Calculated properties

- Ti3Si (Pm-3n), Nb substituting for Ti, 1 in 24: r²SCAN substitution energy E_sub 0.0 eV
- magnesium acetylide (P4₂/mnm), Ta_{Mg}, substituted fraction x = 1/16: PBEsol substitution energy E_sub 1.2 eV
- Sc₄PtCu₂Al (R3̄m), Ag_{Cu}, substituted fraction x = 1/8: HSE06 substitution energy E_sub 0.0 eV
- Ta3B4 (Immm), Ru substituting for Ta (7-fold site), 1 in 15: PBEsol substitution energy E_sub 1.7 eV
- W₅Al₂C₃ (R3̄m), Mo_{W} (site 3 of 3), substituted fraction x = 1/20: r²SCAN+rVV10 (remark: doubtful: the cells may differ in a second way, such as a distortion that only some of them made, so their differences needn't come from the stated change) substitution energy E_sub -0.9 eV
- W2MoTe6 (P-6m2), Nb substituting for Mo, 1 in 4: HSE06 (remark: doubtful: it includes the strain energy of another functional's geometry) substitution energy E_sub -0.5 eV
- BaPd₄BiP₂ (P4/mmm), Sb_{Bi}, substituted fraction x = 1/4: HSE06 (remark: doubtful: it includes the strain energy of another functional's geometry) substitution energy E_sub -0.4 eV
- L21 Co₂MnGa, Al_{Mn}, substituted fraction x = 1/8: r²SCAN substitution energy E_sub -0.3 eV